Calculated properties

Formula & Symmetry & Case & Method & Remark & Result \\
\hline
tetragonal BaTiO₃ & - & uniaxial strain ∥ [100]: -1% & PBE & - & energy relative to the unstrained cell 0.762 meV/atom; uniaxial stress, positive in tension -1.811 GPa \\
hexagonal ordered Sn₀.₂₅Si₀.₂₅Ge₀.₅ & P6₃mc & under biaxial strain of -1.6% in the (0001) plane & MACE-MPA-0 (machine-learned potential) & - & energy relative to the unstrained cell 5.225 meV/atom; mean in-plane stress, positive in tension -2.093 GPa \\
orthorhombic Al₂SnO₅ & Cmcm & +1.6% equibiaxial strain in (001), other strain components zero & PBEsol & - & energy relative to the unstrained cell 6.770 meV/atom; mean in-plane stress, positive in tension 6.139 GPa \\
rhombohedral HfZrCSe & R3m & under biaxial strain of +1.2% in the (0001) plane & PBE & doubtful: it includes the strain energy of another functional's geometry & energy relative to the unstrained cell -4.106 meV/atom \\